Computed values

Crystal, System, Method, Remark, Result
otherwise H-covered Si(001)-2×1, "reaction SiCl4(g) → SiCl3* + Cl* (dissociative adsorption) at the two atoms of one dimer (bare Si and bare Si), 2.36 nm² cell", transition-state theory on rev-vdW-DF2//r2SCAN+rVV10, r2SCAN+rVV10 missed its lab check on barriers, "log10 of the rate of crossing the barrier in s⁻¹ (from the gas at 1 Torr, per free site, 400 °C) 1.5; log10 of the rate of crossing the barrier in s⁻¹ (from the gas at 1 Torr, per free site, 600 °C) 1.6; log10 of the rate of crossing the barrier in s⁻¹ (from the gas at 1 Torr, per free site, 800 °C) 1.7; log10 of the rate of crossing the barrier in s⁻¹ (from the gas at 1 Torr, per free site, 1000 °C) 1.8; log10 of the rate constant of crossing the barrier in s⁻¹ (from the adsorbed state, 400 °C) 9.7; log10 of the rate constant of crossing the barrier in s⁻¹ (from the adsorbed state, 600 °C) 10.2"
α-cristobalite SiO2(101) with 2.4 OSiMe3 and 2.4 OH per nm², "etch step (*O)Si(CH3)3 + HI(g) → (*O)SiI(CH3)2 + CH4(g) (HI replacing CH3), 1.63 nm² cell", transition-state theory on ωB97M-V//r2SCAN+rVV10 with a CCSD(T) cluster correction, r2SCAN+rVV10 missed its lab check on barriers, "log10 of the rate of crossing the barrier in s⁻¹ (from the gas at 1 Torr, per free site, 25 °C) -23.1; log10 of the rate of crossing the barrier in s⁻¹ (from the gas at 1 Torr, per free site, 250 °C) -12.4; log10 of the rate of crossing the barrier in s⁻¹ (from the gas at 1 Torr, per free site, 600 °C) -6.7; log10 of the rate constant of crossing the barrier in s⁻¹ (from the adsorbed state, 25 °C) -16.1; log10 of the rate constant of crossing the barrier in s⁻¹ (from the adsorbed state, 250 °C) -4.5"